Calculated properties

formula	symmetry	system	method	RPBE energy relative to the mixture of competing phases [meV atom⁻¹]
rhombohedral Be<sub>3</sub>Ni<sub>6</sub>Si<sub>2</sub>	R-3m	compare: mixture	RPBE against the same mixture	27
CsLa2CuSe6	C2/c	compare: mixture	RPBE against the same mixture	-28
orthorhombic AlCLi	Pnma	compare: mixture	RPBE against the same mixture	19
monoclinic Be<sub>2</sub>Ca<sub>2</sub>N<sub>4</sub>Zr	P2<sub>1</sub>/c	compare: mixture	RPBE against the same mixture	50
Sr4Lu6O13	P21/m	compare: mixture	RPBE against the same mixture	21
Ca2(OH)4·3H2O	C2	compare: mixture	RPBE against the same mixture	19
tetragonal BaGe<sub>4</sub>Pd<sub>4</sub>	I422	compare: mixture	RPBE against the same mixture	30
rhombohedral KNi<sub>4</sub>Sb<sub>2</sub>	R-3m	compare: mixture	RPBE against the same mixture	-19
trigonal CuLuTe<sub>2</sub>	P3m1	compare: mixture	RPBE against the same mixture	38
hexagonal Al<sub>3</sub>BNb<sub>5</sub>	P6<sub>3</sub>/mcm	compare: mixture	RPBE against the same mixture	14
Sc2Hf5O13	P1	compare: mixture	RPBE against the same mixture	41
tetragonal Ba<sub>2</sub>Br<sub>2</sub>Cu<sub>3</sub>O<sub>4</sub>	I4/mmm	compare: mixture	RPBE against the same mixture	-17
trigonal Ba<sub>2</sub>C<sub>6</sub>FeN<sub>6</sub>	P-3	compare: mixture	RPBE against the same mixture	16
monoclinic AcAuN	C2/m	compare: mixture	RPBE against the same mixture	70
cubic CaZrF6	Fm-3m	compare: mixture	RPBE against the same mixture	-126
cubic Cu<sub>3</sub>NaO<sub>4</sub>	Pm-3n	compare: mixture	RPBE against the same mixture	53
CuZr3S6	R-3	compare: mixture	RPBE against the same mixture	48
rhombohedral C<sub>5</sub>GdTa<sub>4</sub>	R-3m	compare: mixture	RPBE against the same mixture	-2
SrInGaO4	Pnma	compare: mixture	RPBE against the same mixture	-26
trigonal Cs<sub>3</sub>O<sub>18</sub>Sb<sub>5</sub>Zn<sub>4</sub>	P321	compare: mixture	RPBE against the same mixture	-25
tetragonal KO<sub>3</sub>	I4/mcm	compare: mixture	RPBE against the same mixture	31
tetragonal Hg<sub>2</sub>Mg	I4/mmm	compare: mixture	RPBE against the same mixture	116
CaMnTc2O6	R3	compare: mixture	RPBE against the same mixture relaxed again	91
orthorhombic CaCs<sub>2</sub>F<sub>5</sub>Rb	Pmm2	compare: mixture	RPBE against the same mixture	13